Computed values

Task: estimate the r²SCAN result for AgSeO3 (P21/m, no. 11).
Answer: volume 12 Å³ per atom

Q: What does r2SCAN+D3(BJ)-ATM give for CaSnO3 (Cmcm) (+1% uniaxial strain along [100])?
A: The E_strained − E_unstrained is 1.298 meV atom⁻¹ and the σ (uniaxial, tension positive) is 3.421 GPa.

Task: estimate the optB88-vdW result for CuPO2 (I-42d, no. 122).
Answer: density of electronic states g(E) within roughly 0.2 eV on either side of the Fermi level 0.330 states/eV per atom

Q: What does r²SCAN give for thallium bismuth sulfide (R-3m, no. 166) (at p = 0.5 GPa)?
A: The volumetric strain is -1.052 %.

Task: estimate the BEEF-vdW result for TaNbMo8 (Cmmm, no. 65).
Answer: volume 16 Å³ per atom

Q: What does AM05 give for V4GaGe (P4/mmm)?
A: The volume is 13 Å³ per atom.

Q: What does HSE give for InHI (Immm, no. 71)?
A: The calculated E_g^dir is 2.119 eV.

Q: What does PET-MAD-S 1.6 (machine-learned potential) give for NbIn2 (P4/mmm)?
A: The formation energy is -0.1 eV atom⁻¹.

Q: What does LDA give for Ag2CdSnSTe3 (Cm, no. 8)?
A: The volume is 30 Å³ per atom.

Q: What does GGA-PBEsol give for Mo3S2SeTe3 (Cm) (at 4 GPa)?
A: The calculated band gap is 0.4 eV.

Q: What does AFQMC give for BiPTe2IBr (Pm, no. 6)?
A: The cohesive energy per atom is 2.485 eV atom⁻¹.

Q: What does HISS give for wurtzite-derived Zn3MoN4?
A: The calculated E_g^dir is 4.282 eV.

Q: What does GGA-PBEsol give for wurtzite cadmium sulphide (+1% strain applied along the [0001] axis)?
A: The calculated E_g^dir is 1.059 eV.
Measurements on unstrained CdS (greenockite, P63mc) find a band gap of 2.4 eV.

Q: What does HSE give for CsCl-type CoFe ((111)-plane biaxial strain: -3%)?
A: The density of electronic states g(E) within roughly 0.2 eV on either side of the Fermi level is 0.138 states/eV per atom, the spin polarization near E_F is 59.53 %, the largest local magnetic moment (spin contribution) is 3.307 μB, the E_strained − E_unstrained is 28.16 meV atom⁻¹ and the ⟨σ_∥⟩ (tension positive) is -13.47 GPa.
As measured, unstrained CoFe (Pm-3m) has an ordered moment of 2.9 μB (for Fe).

Task: estimate the GGA-PBEsol result for ScCd2 (P6/mmm, no. 191).
Answer: resistivity ρ at 300 K 18 μΩ·cm

Q: What does HSE06+BSE give for strontium hafnate (Cmcm, no. 63) ((001)-plane biaxial strain: +3%)?
A: The binding energy E_b of the lowest-energy direct exciton is 0.467 eV and the refractive index at λ = 589 nm from the Bethe–Salpeter equation is 2.102.